{"formula": "tetragonal Hf8Rh2AgAu", "sg": "#139", "case": "(110)-plane biaxial strain: -3%", "xc": "PET-MAD-S 1.6 (machine-learned potential)", "average volume per atom [A^3/atom]": 19.1}
{"formula": "tetragonal PdPt7Si4", "sg": "#121", "xc": "DFT-r2SCAN", "E_form [eV per atom]": -0.76}
{"formula": "Be2Si2P3Sb", "sg": "C2", "xc": "DFT-HSE06", "bulk modulus K [GPa]": 89}
{"formula": "β-silver aluminate", "xc": "DFT-r2SCAN", "E_form [eV per atom]": -2.10}
{"formula": "trigonal ScAl5N6", "sg": "#157", "xc": "PET-OMAD-S+D3(BJ) (machine-learned potential)", "average volume per atom [A^3/atom]": 10.8}
{"formula": "monoclinic GaPV2O8", "sg": "#12", "xc": "SevenNet-l3i5 (machine-learned potential)", "frequency of the lowest Γ-point optical mode (negative values denote imaginary frequencies) [cm⁻¹]": 131.9}
{"formula": "tetragonal ordered AlP0.8As0.2", "sg": "#119", "xc": "DFT-PBEsol", "remark": "doubtful", "average electron effective mass [mₑ]": 0.32}
{"formula": "orthorhombic PNO2F6", "sg": "#65", "case": "at 2 GPa", "xc": "HSE06+D3", "remark": "without LO-TO splitting", "highest phonon wavenumber at q = 0 (without LO–TO splitting) [cm⁻¹]": 2614}